Simulation summary

- MgFeAs (magnesium iron arsenide) in P4/nmm: DFT-r2SCAN σ_abs/V for a small spherical nanoparticle in water at λ = 400–700 nm 10 μm²/μm³, σ_abs/V for a small spherical nanoparticle in water at λ = 700–1350 nm 2.7 μm²/μm³
- Ca-Pd-Au-Ga compound Ca2Pd3AuGa4 in P-4m2: DFT-r2SCAN σ_abs/V for a small spherical nanoparticle in water at λ = 400–700 nm 35 μm²/μm³, σ_abs/V for a small spherical nanoparticle in water at λ = 700–1350 nm 3.2 μm²/μm³
- V-Ru compound V5Ru2 in C2/m: DFT-r2SCAN σ_abs/V for a small spherical nanoparticle in water at λ = 400–700 nm 7.8 μm²/μm³, σ_abs/V for a small spherical nanoparticle in water at λ = 700–1350 nm 3.6 μm²/μm³
- YMgAl in Imma: DFT-r2SCAN σ_abs/V for a small spherical nanoparticle in water at λ = 400–700 nm 17 μm²/μm³, σ_abs/V for a small spherical nanoparticle in water at λ = 700–1350 nm 6.0 μm²/μm³
- Ti-Ru-Cu compound Ti3RuCu2 in P4/mmm: DFT-r2SCAN σ_abs/V for a small spherical nanoparticle in water at λ = 400–700 nm 12 μm²/μm³, σ_abs/V for a small spherical nanoparticle in water at λ = 700–1350 nm 5.2 μm²/μm³
- YSc6Zr in P-6m2: DFT-r2SCAN σ_abs/V for a small spherical nanoparticle in water at λ = 400–700 nm 17 μm²/μm³, σ_abs/V for a small spherical nanoparticle in water at λ = 700–1350 nm 5.5 μm²/μm³
- KRh2Se4 in P2/m: r2SCAN+rVV10 σ_abs/V for a small spherical nanoparticle in water at λ = 400–700 nm 12 μm²/μm³, σ_abs/V for a small spherical nanoparticle in water at λ = 700–1350 nm 2.7 μm²/μm³
- V-Rh-Pt compound VRhPt2 in P4/mmm: DFT-r2SCAN σ_abs/V for a small spherical nanoparticle in water at λ = 400–700 nm 7.8 μm²/μm³, σ_abs/V for a small spherical nanoparticle in water at λ = 700–1350 nm 3.1 μm²/μm³
- Ca-Zn-Ga compound CaZn6Ga2 in P4/mmm: DFT-r2SCAN σ_abs/V for a small spherical nanoparticle in water at λ = 400–700 nm 9.0 μm²/μm³, σ_abs/V for a small spherical nanoparticle in water at λ = 700–1350 nm 4.1 μm²/μm³
- LaAu4Ga in Cmcm: DFT-r2SCAN σ_abs/V for a small spherical nanoparticle in water at λ = 400–700 nm 25 μm²/μm³, σ_abs/V for a small spherical nanoparticle in water at λ = 700–1350 nm 3.9 μm²/μm³
- Ca-Rh-Au compound Ca5Rh2Au2 in Cmce: DFT-r2SCAN σ_abs/V for a small spherical nanoparticle in water at λ = 400–700 nm 24 μm²/μm³, σ_abs/V for a small spherical nanoparticle in water at λ = 700–1350 nm 7.5 μm²/μm³
- Ta3C (tantalum carbide) in R-3m: DFT-r2SCAN σ_abs/V for a small spherical nanoparticle in water at λ = 400–700 nm 13 μm²/μm³, σ_abs/V for a small spherical nanoparticle in water at λ = 700–1350 nm 5.2 μm²/μm³